First-principles data

Task: estimate the r2SCAN+U result for triclinic Mn6MgSr8O20 [P1, triclinic].
Answer: electrons per atom (filled shells, Mn 3d) 4.9, band centre from the valence band top (filled shells, Mn 3d) -4.63 eV, electrons per atom (filled shells, O 2p) 5.2 and band centre from the valence band top (filled shells, O 2p) -3.44 eV

Q: What does r2SCAN+U give for cubic CeKCs2Br6 [Fm-3m, cubic]?
A: The electrons per atom (filled shells, Cs 5p) is 6.0, the band centre from the valence band top (filled shells, Cs 5p) is -8.48 eV, the electrons per atom (filled shells, K 3p) is 6.0, the band centre from the valence band top (filled shells, K 3p) is -13.00 eV, the electrons per atom (filled shells, Ce 5d) is 1.7 and the electrons per atom (filled shells, Ce 4f) is 1.2.

Task: estimate the r2SCAN result for cubic Rh6Y2Si [Fm-3m, cubic].
Answer: electrons per atom (filled shells, Y 4d) 2.0, band centre from the Fermi level (filled shells, Y 4d) -2.46 eV, electrons per atom (filled shells, Rh 4d) 8.4, band centre from the Fermi level (filled shells, Rh 4d) -2.44 eV, electrons per atom (filled shells, Si 3p) 2.6 and band centre from the Fermi level (filled shells, Si 3p) -4.29 eV

Q: What does r2SCAN+rVV10 give for monoclinic SnCs3Sb3 [Cm, monoclinic]?
A: The electrons per atom (filled shells, Sb 5s) is 1.7, the band centre from the Fermi level (filled shells, Sb 5s) is -9.29 eV, the electrons per atom (filled shells, Sb 5p) is 3.8 and the band centre from the Fermi level (filled shells, Sb 5p) is -2.44 eV.

Task: estimate the r2SCAN result for tetragonal ReBaO4 [I4_1/a, tetragonal].
Answer: electrons per atom (filled shells, Ba 5p) 5.9, band centre from the valence band top (filled shells, Ba 5p) -12.95 eV, electrons per atom (filled shells, Re 5d) 4.1, band centre from the valence band top (filled shells, Re 5d) -6.72 eV, electrons per atom (filled shells, O 2p) 4.8 and band centre from the valence band top (filled shells, O 2p) -5.14 eV

Q: What does r2SCAN give for NaSrPd4 [F-43m]?
A: The electrons per atom (filled shells, Pd 4d) is 9.5 and the band centre from the Fermi level (filled shells, Pd 4d) is -2.42 eV.

Task: estimate the r2SCAN result for hexagonal Ru6FeP4 [P-6m2, hexagonal].
Answer: electrons per atom (filled shells, Fe 3d) 6.4, band centre from the Fermi level (filled shells, Fe 3d) -3.92 eV, electrons per atom (filled shells, Ru 4d) 7.3, band centre from the Fermi level (filled shells, Ru 4d) -2.98 eV, electrons per atom (filled shells, P 3p) 3.4 and band centre from the Fermi level (filled shells, P 3p) -5.38 eV

Q: What does r2SCAN+rVV10 give for Y4OsBr4 [C2/c]?
A: The electrons per atom (filled shells, Y 4d) is 1.9, the band centre from the valence band top (filled shells, Y 4d) is -2.46 eV, the electrons per atom (filled shells, Os 5d) is 6.9, the band centre from the valence band top (filled shells, Os 5d) is -2.25 eV, the electrons per atom (filled shells, Br 4p) is 5.4 and the band centre from the valence band top (filled shells, Br 4p) is -5.59 eV.

Task: estimate the r2SCAN result for tetragonal MoNb3 [P4/mmm, tetragonal].
Answer: electrons per atom (filled shells, Nb 4d) 4.2, band centre from the Fermi level (filled shells, Nb 4d) -1.78 eV, electrons per atom (filled shells, Mo 4d) 5.2 and band centre from the Fermi level (filled shells, Mo 4d) -1.84 eV

Task: estimate the r2SCAN result for Ca3LaB24 [Cmmm].
Answer: electrons per atom (filled shells, La 5d) 1.6, band centre from the Fermi level (filled shells, La 5d) -5.01 eV, electrons per atom (filled shells, La 4f) 0.2, band centre from the Fermi level (filled shells, La 4f) -3.15 eV, electrons per atom (filled shells, B 2p) 2.5 and band centre from the Fermi level (filled shells, B 2p) -5.34 eV

Task: estimate the r2SCAN result for Li4BeF6 [Cc].
Answer: electrons per atom (filled shells, F 2p) 5.8 and band centre from the valence band top (filled shells, F 2p) -1.10 eV

Q: What does r2SCAN give for Sm2MgGe2 [P4/mbm]?
A: The electrons per atom (filled shells, Sm 5d) is 2.3, the band centre from the Fermi level (filled shells, Sm 5d) is -1.96 eV, the electrons per atom (filled shells, Ge 4s) is 1.4, the band centre from the Fermi level (filled shells, Ge 4s) is -8.54 eV, the electrons per atom (filled shells, Ge 4p) is 3.2 and the band centre from the Fermi level (filled shells, Ge 4p) is -2.41 eV.

Task: estimate the r2SCAN+rVV10 result for tetragonal Au3MnBa2Sb4 [P-4m2, tetragonal].
Answer: electrons per atom (filled shells, Sb 5s) 1.8, band centre from the Fermi level (filled shells, Sb 5s) -9.73 eV, electrons per atom (filled shells, Sb 5p) 4.0 and band centre from the Fermi level (filled shells, Sb 5p) -3.37 eV

Q: What does r2SCAN+rVV10 give for orthorhombic CrCuCs2Se4 [Fddd, orthorhombic]?
A: The electrons per atom (filled shells, Cs 5p) is 6.0, the band centre from the Fermi level (filled shells, Cs 5p) is -8.37 eV, the electrons per atom (filled shells, Cu 3d) is 9.6, the band centre from the Fermi level (filled shells, Cu 3d) is -2.45 eV, the electrons per atom (filled shells, Cr 3d) is 5.0 and the band centre from the Fermi level (filled shells, Cr 3d) is -2.53 eV.

Q: What does r2SCAN give for Sc6Co2Al [Immm]?
A: The electrons per atom (filled shells, Sc 3d) is 1.8, the band centre from the Fermi level (filled shells, Sc 3d) is -1.35 eV, the electrons per atom (filled shells, Co 3d) is 8.0, the band centre from the Fermi level (filled shells, Co 3d) is -1.69 eV, the electrons per atom (filled shells, Al 3p) is 2.9 and the band centre from the Fermi level (filled shells, Al 3p) is -1.78 eV.

Q: What does r2SCAN give for orthorhombic TiZrN [Pmmn, orthorhombic]?
A: The electrons per atom (filled shells, Zr 4d) is 2.9, the band centre from the Fermi level (filled shells, Zr 4d) is -1.67 eV, the electrons per atom (filled shells, Ti 3d) is 2.6, the band centre from the Fermi level (filled shells, Ti 3d) is -2.69 eV, the electrons per atom (filled shells, N 2p) is 4.1 and the band centre from the Fermi level (filled shells, N 2p) is -5.36 eV.

Task: estimate the r2SCAN result for tetragonal Al2GaNi5 [I4/mmm, tetragonal].
Answer: electrons per atom (filled shells, Al 3p) 2.4 and band centre from the Fermi level (filled shells, Al 3p) -4.58 eV

Task: estimate the r2SCAN+rVV10 result for triclinic C5H11Cl2O3V [P-1, triclinic].
Answer: electrons per atom (filled shells, V 3d) 3.1, band centre from the valence band top (filled shells, V 3d) -3.09 eV, electrons per atom (filled shells, H 1s) 0.7, band centre from the valence band top (filled shells, H 1s) -4.33 eV, electrons per atom (filled shells, C 2p) 3.0 and band centre from the valence band top (filled shells, C 2p) -3.99 eV

Q: What does r2SCAN+rVV10 give for rhombohedral SnGeSe2 [R3m, rhombohedral]?
A: The electrons per atom (filled shells, Se 4p) is 4.4 and the band centre from the valence band top (filled shells, Se 4p) is -3.75 eV.

Q: What does r2SCAN give for GaNb2S4 [Imm2]?
A: The electrons per atom (filled shells, Ga 4s) is 1.8, the band centre from the Fermi level (filled shells, Ga 4s) is -3.90 eV, the electrons per atom (filled shells, Ga 4p) is 1.1, the electrons per atom (filled shells, Nb 4d) is 4.1, the electrons per atom (filled shells, S 3p) is 4.4 and the band centre from the Fermi level (filled shells, S 3p) is -3.51 eV.

Task: estimate the r2SCAN result for Rb3NaW2O8 [P-3m1].
Answer: electrons per atom (filled shells, Rb 4p) 6.0, band centre from the valence band top (filled shells, Rb 4p) -8.23 eV, electrons per atom (filled shells, W 5d) 3.2, band centre from the valence band top (filled shells, W 5d) -2.90 eV, electrons per atom (filled shells, O 2p) 4.9 and band centre from the valence band top (filled shells, O 2p) -1.37 eV

Task: estimate the r2SCAN result for NdCdTl [P63/mmc].
Answer: electrons per atom (filled shells, Tl 6p) 2.8 and band centre from the Fermi level (filled shells, Tl 6p) -1.89 eV

Task: estimate the r2SCAN result for hexagonal GaCd2Pd [P6_3/mmc, hexagonal].
Answer: electrons per atom (filled shells, Pd 4d) 9.4, band centre from the Fermi level (filled shells, Pd 4d) -3.60 eV, electrons per atom (filled shells, Cd 4d) 10, band centre from the Fermi level (filled shells, Cd 4d) -9.36 eV, electrons per atom (filled shells, Ga 4s) 1.5 and band centre from the Fermi level (filled shells, Ga 4s) -6.48 eV

Q: What does r2SCAN give for Au14InSb [Amm2]?
A: The electrons per atom (filled shells, Au 5d) is 9.7, the band centre from the Fermi level (filled shells, Au 5d) is -4.35 eV, the electrons per atom (filled shells, In 5s) is 1.4, the band centre from the Fermi level (filled shells, In 5s) is -6.08 eV, the electrons per atom (filled shells, In 5p) is 2.4 and the band centre from the Fermi level (filled shells, In 5p) is -4.44 eV.

Task: estimate the r2SCAN result for tetragonal Sn3Ag4MgLa2 [P-4m2, tetragonal].
Answer: electrons per atom (filled shells, La 5d) 2.2, band centre from the Fermi level (filled shells, La 5d) -1.89 eV, electrons per atom (filled shells, La 4f) 0.1, band centre from the Fermi level (filled shells, La 4f) -1.37 eV, electrons per atom (filled shells, Ag 4d) 9.8 and band centre from the Fermi level (filled shells, Ag 4d) -5.20 eV

Q: What does r2SCAN give for orthorhombic GaAu3Ba2 [Fmmm, orthorhombic]?
A: The electrons per atom (filled shells, Ga 4p) is 2.6 and the band centre from the Fermi level (filled shells, Ga 4p) is -2.32 eV.

Task: estimate the r2SCAN result for hexagonal Ag3Pd2Ca [P6/mmm, hexagonal].
Answer: electrons per atom (filled shells, Pd 4d) 9.6, band centre from the Fermi level (filled shells, Pd 4d) -2.18 eV, electrons per atom (filled shells, Ag 4d) 9.9 and band centre from the Fermi level (filled shells, Ag 4d) -4.72 eV

Q: What does r2SCAN give for rhombohedral Ag3Y3TeS8 [R-3m, rhombohedral]?
A: The electrons per atom (filled shells, S 3p) is 4.8 and the band centre from the valence band top (filled shells, S 3p) is -2.61 eV.

Task: estimate the r2SCAN result for monoclinic NpScAg2O6 [P2_1/c, monoclinic].
Answer: electrons per atom (filled shells, Np 5f) 3.5, band centre from the valence band top (filled shells, Np 5f) -2.47 eV, electrons per atom (filled shells, O 2p) 4.7 and band centre from the valence band top (filled shells, O 2p) -2.85 eV

Task: estimate the r2SCAN result for monoclinic BiIrSb [P2_1/c, monoclinic].
Answer: electrons per atom (filled shells, Ir 5d) 8.1, band centre from the valence band top (filled shells, Ir 5d) -3.03 eV, electrons per atom (filled shells, Bi 6s) 1.8, band centre from the valence band top (filled shells, Bi 6s) -11.19 eV, electrons per atom (filled shells, Bi 6p) 3.2 and band centre from the valence band top (filled shells, Bi 6p) -3.22 eV

Task: estimate the r2SCAN result for hexagonal Ga3RhY3Ge2 [P-62m, hexagonal].
Answer: electrons per atom (filled shells, Ga 4p) 2.1, band centre from the Fermi level (filled shells, Ga 4p) -3.67 eV, electrons per atom (filled shells, Ge 4s) 1.3, band centre from the Fermi level (filled shells, Ge 4s) -9.19 eV, electrons per atom (filled shells, Ge 4p) 3.0 and band centre from the Fermi level (filled shells, Ge 4p) -3.10 eV

Task: estimate the r2SCAN result for tetragonal Ir5MoSc2B2 [P4/mbm, tetragonal].
Answer: electrons per atom (filled shells, B 2p) 2.6 and band centre from the Fermi level (filled shells, B 2p) -5.59 eV